{"formula": "tetragonal TiVGe", "sg": "I4/mmm, tetragonal", "case": "neutral N interstitial defect, 30 atoms/cell", "xc": "AM05", "density of electronic states g(E) within roughly 0.4 eV on either side of the Fermi level [states/eV per atom]": 0.561}
{"formula": "tetragonal ordered YIr2Ge0.5Si1.5", "sg": "P-4m2, tetragonal", "case": "neutral Ge-on-Ir antisite (site 2 of 3), 30-atom host supercell, chemical potentials taken from the elemental phases", "xc": "r²SCAN", "formation energy E_f [eV]": 2.57}
{"formula": "SrMg2Au", "sg": "Cmcm", "case": "(110) surface, 4.1 Å film", "xc": "BEEF-vdW", "vacuum work function [eV]": 3.25}
{"formula": "V5Cr3", "case": "thin film exposing the (110) face, about 8 Å thick, with titanium in place of the outermost chromium", "xc": "LDA", "remark": "doubtful", "density of electronic states g(E) within roughly 0.2 eV on either side of the Fermi level [states/eV per atom]": 1.363}
{"formula": "(110)-oriented orthorhombic CaNiIn4 surface", "sg": "Cmcm, orthorhombic", "case": "film thickness 8.5 Å", "xc": "LDA", "vacuum work function [eV]": 3.85}
{"formula": "(010)-oriented orthorhombic LiCNS surface", "sg": "Pnma, orthorhombic", "case": "film thickness 3.6 Å", "xc": "GGA-PBEsol", "ionization energy [eV]": 6.54}
{"formula": "tetragonal HfIr2In", "sg": "I4/mmm, tetragonal", "case": "neutral In-on-Hf antisite, 32 atoms/cell", "xc": "r²SCAN", "mean outward displacement of first-shell atoms from the defect site [Å]": 0.007, "largest displacement magnitude among host-lattice atoms [Å]": 0.015}
{"formula": "monoclinic Pd5AuAl6", "sg": "P2/m, monoclinic", "xc": "OFR2", "density of electronic states g(E) within roughly 0.4 eV on either side of the Fermi level [states/eV per atom]": 0.291}